Calculated properties

the gas-phase dissociative ionization e⁻ + WCpH → WH⁺ + Cp + 2 e⁻
functional: ωB97M-V//ωB97X-D3(BJ)
remark: not checked against measurements
thermodynamic threshold (T = 0 K): 12.05 eV